DFT results

a-SiO2 with a surface OH coverage of 4.1 per nm², reaction O-H* + RuO4 → O-RuO3(OH)* at a full inhibitor layer of 2,2,6,6-tetramethyl-3,5-heptanedione (enol) (bound by Hthd + OH* → C11H19O2* + H2O; 1.4 per nm²), 1.45 nm² cell, gas at 10 Pa; transition-state theory on r2SCAN+rVV10 (remark: not checked against measurements; one patch of a glass that a learned potential made; the product can fall back, so it assumes a further step that takes 1 s; the reference layer relaxed to a lower form; the slab has a lower form; with estimated vibrations); log10 of the site-normalised net rate (s⁻¹) at 150 °C, parallel reactions not considered: -19.8; log10 of the site-normalised net rate (s⁻¹) at 250 °C, parallel reactions not considered: -18.3; log10 of the site-normalised net rate (s⁻¹) at 350 °C, parallel reactions not considered: -17.3